Calculated properties

crystal, space group, method, remark, direct absorption onset at α = 1 μm⁻¹ [eV], calculated optical absorption onset relative to E_g [eV], direct absorption onset at α = 10 μm⁻¹ [eV], direct optical absorption coefficient α at λ = 589 nm [per μm], theoretical maximum power conversion efficiency of a 0.5 μm thick solar cell from direct absorption [%]
BaBOF3, No. 14, r2SCAN shifted to the HSE06 gap, -, 9.62, 0.49, 10.09, 0.00, 0.0
CeCs4F7, No. 12, r2SCAN+U shifted to the HSE06 gap, -, 5.14, 1.50, 8.97, 0.00, 0.0
C14H8Br6, No. 2, r2SCAN+rVV10 shifted to the HSE06 gap, -, 3.26, 0.06, 3.55, 0.00, 2.4
CoBiTlF6, No. 143, r2SCAN+U shifted to the HSE06 gap, -, 4.96, 0.20, 5.71, 0.00, 0.0
PZT 60/40 (Pb5Zr3Ti2O15), No. 35, r2SCAN shifted to the HSE06 gap, -, 4.21, 0.83, 4.55, 0.00, 0.0
PaYGe2O8, No. 119, r2SCAN shifted to the HSE06 gap, -, 5.01, 0.00, 5.10, 0.00, 0.0
Hg2BiKF8, No. 47, r2SCAN shifted to the HSE06 gap, -, 4.43, 0.40, 4.66, 0.00, 0.0
PaBaBr6, No. 12, r2SCAN+rVV10 shifted to the HSE06 gap, -, 4.45, 1.24, 5.74, 0.00, 0.2
AcK2RbF6, No. 12, r2SCAN shifted to the HSE06 gap, -, 7.87, 0.48, 8.79, 0.00, 0.0
Ga3Pb5F19, No. 108, r2SCAN shifted to the HSE06 gap, -, 6.47, 0.24, 7.02, 0.00, 0.0
KTi(CO3)(PO4), P21, r2SCAN shifted to the HSE06 gap, -, 4.70, 0.04, 4.91, 0.00, 0.0
Al2O3, C2/c, r2SCAN shifted to the HSE06 gap, -, 7.05, 0.25, 8.14, 0.00, 0.0
C10H21Cl2N3OPt, No. 2, r2SCAN+rVV10 shifted to the HSE06 gap, -, 5.08, 0.10, 6.39, 0.00, 0.0
C24H23NO5S, No. 1, r2SCAN+rVV10 shifted to the HSE06 gap, -, 2.99, 0.01, 3.88, 0.00, 1.9
C8H6F3IO6S, No. 2, r2SCAN+rVV10 shifted to the HSE06 gap, -, 4.35, 0.02, 4.45, 0.00, 0.0
C12H4Cl4S4, No. 14, r2SCAN+rVV10 shifted to the HSE06 gap, -, 3.22, 0.07, 3.64, 0.00, 2.3
CsMnPO3F3, C2221, r2SCAN+U shifted to the HSE06 gap, -, 3.17, 0.00, 4.15, 0.00, 1.8
LiSr3Be3B3O9F4, No. 160, r2SCAN shifted to the HSE06 gap, -, 7.81, 1.02, 8.59, 0.00, 0.0
C12H24Cl2CuMn2N4O8, P-1, r2SCAN+rVV10 shifted to the HSE06 gap, -, 5.78, 2.47, 6.76, 0.00, 0.3
FeCoMg30O32, No. 123, r2SCAN+U shifted to the HSE06 gap, -, 4.90, 1.65, 5.32, 0.00, 0.0
Fe3B2O6, No. 58, r2SCAN+U shifted to the HSE06 gap, -, 3.94, 0.78, 5.23, 0.00, 0.3
C26H26F2O2Ti, No. 5, r2SCAN+rVV10 shifted to the HSE06 gap, -, 3.83, 0.08, 5.05, 0.00, 0.2
chromium orthophosphate (CrPO4), No. 62, r2SCAN+U shifted to the HSE06 gap, -, 4.10, 0.06, 5.09, 0.00, 0.0
CrY2SbO7, No. 74, r2SCAN+U shifted to the HSE06 gap, -, 4.59, 1.06, 5.80, 0.00, 0.0
LiAl(NH2)4, P21/c, r2SCAN+rVV10 shifted to the HSE06 gap, -, 5.06, 0.05, 6.51, 0.00, 0.0
BiNaK2F6, No. 14, r2SCAN shifted to the HSE06 gap, -, 6.48, 0.04, 6.54, 0.00, 0.0
Ta2Cs3AsS11, No. 14, r2SCAN+rVV10 shifted to the HSE06 gap, -, 2.83, 0.08, 3.15, 0.00, 6.4
C24H20Cd2Cl2N12O2, No. 2, r2SCAN+rVV10 shifted to the HSE06 gap, -, 2.81, 0.00, 3.47, 0.00, 6.8
zinc pyroarsenate (Zn2As2O7), No. 15, r2SCAN shifted to the HSE06 gap, -, 4.87, 0.71, 5.70, 0.00, 0.0
KN2H6I, No. 15, r2SCAN+rVV10 shifted to the HSE06 gap, -, 4.88, 0.07, 5.62, 0.00, 0.0
Pr4K5Si4O16F, No. 82, r2SCAN shifted to the HSE06 gap, 4f levels left out, 7.01, 0.17, 7.12, 0.00, 0.0
WTi2CaO8, No. 12, r2SCAN shifted to the HSE06 gap, -, 3.72, 0.30, 4.17, 0.00, 0.5